DFT results

the reaction Al(CH3)2Cl2* → Al(CH3)2Cl* + Cl* on Al-terminated Al3Ti(110) by RPBE//rev-vdW-DF2 (remark: this method puts whole depositions too far uphill; an adsorbate has partly split) => reaction energy with each species adsorbed separately 0.37 eV
amorphous In-Ga-Zn oxide (In:Ga:Zn = 1:3:2), Zn atom (bonded to 4 O; 3.16 Å from the defect) at interstitial H (charge -1; as a hydroxyl; nearest metals Zn at 2.4 Å, In at 2.7 Å, In at 2.8 Å, Ga at 2.8 Å and Ga at 3.0 Å) by r2SCAN meta-GGA (remark: such values missed their lab check; a learned potential made the glass; it may ionize in a larger cell; metals trap two of the electrons, and in HSE06 such forms are almost never as stable as charge +1; the sign means little, as η is near 1) => electric quadrupole interaction constant C_Q(⁶⁷Zn) 20.4 MHz, EFG tensor asymmetry 0.93
monoclinic IGZO (P2/m, monoclinic), defect pair of N at the O position and W at the In position, Ga and Zn ordered in rows, charge +2, on the In site with 6 O at 2.17 to 2.23 Å and the O site with 1 Ga at 1.94 Å and 3 In at 2.21 to 2.23 Å, atom: W with 1 N at 1.80 Å and 5 O at 1.95 to 2.35 Å, part of the defect by r2SCAN ΔSCF (remark: such values missed their lab check, which had only other elements) => initial-state component of the W 4f XPS chemical shift, referenced to tungsten substituting for gallium in the +3 charge state -1.06 eV
Zn/Zr co-substituted AlN in the layered hexagonal phase, kept flat, with cation-site fractions of 16.7% and 16.7%, respectively, stress-free, one quasi-random Al32Zn8Zr8N48 cell by HSE06 on r2SCAN+rVV10 geometries (remark: not checked against measurements) => valence band top measured from that of the wurtzite phase, using anion alignment 0.78 eV, conduction-band offset relative to the wurtzite phase, aligned at the anions -0.56 eV
orthorhombic YNiGe2 (Cmcm, orthorhombic), r2SCAN structure, axes a < c < b by LAK + Boltzmann transport with a constant mean free path (remark: the same calculation in r2SCAN missed its lab check; a component's sign depends on the scattering that is assumed) => ordinary low-field Hall coefficient R_H for B ∥ a at 295 K (negative for electrons) 5.53 ×10⁻¹⁰ m³/C, weak-field ordinary Hall coefficient at 295 K with the magnetic field along the b axis 1.55 ×10⁻¹⁰ m³/C, initial slope dρ_H/dB of the ordinary Hall resistivity at 295 K for B ∥ c (negative if electron-like) 0.211 ×10⁻¹⁰ m³/C, orientation-averaged normal Hall coefficient at 295 K (low field, negative for n-type conduction) 2.43 ×10⁻¹⁰ m³/C
SiH2Cl2 on GaN(0001) terminated by a 3:1 mix of NH2 and NH3 on the top Ga atoms, coverage 0.95 per nm², intact by RPBE-D3//r2SCAN+rVV10 (remark: not checked against measurements; the slab has an unscreened polarization field) => binding energy to the surface (negative if bound) -0.36 eV
CH2CCHC* → CHCCHC* + H* on Ru(10-15) by rev-vdW-DF2 (remark: this method missed its lab check) => transition-state energy relative to the adsorbed reactant 0.84 eV
reaction Mo((CH3)3CN)2(N(CH3)2)2* → Mo((CH3)3CN)2(N(CH3)2)* + N(CH3)2* on Mo(321) by harmonic transition-state theory on r2SCAN+rVV10//rev-vdW-DF2 (remark: the same calculation in rev-vdW-DF2 missed its lab check on barriers) => log₁₀ of the forward rate constant k_f (s⁻¹) at 200 °C 10.7, log₁₀ of the forward rate constant k_f (s⁻¹) at 300 °C 10.8, log₁₀ of the forward rate constant k_f (s⁻¹) at 400 °C 11.0, common logarithm of the rate constant of the back reaction in s⁻¹ per site, at 300 °C and unit coverages -13.2, reactive sticking coefficient at 300 °C (log10) 0.0